Computed values

interstitial Ga in OH-containing a-SiO$_2$ at one OH group per six Si, charge state +3, averaged over the lowest-energy site in each cell; DFT (r2SCAN) (remark: this method missed its lab check; the glass is a bond-switching model); shortest Ga–X distance (X = any atom): 1.86 Å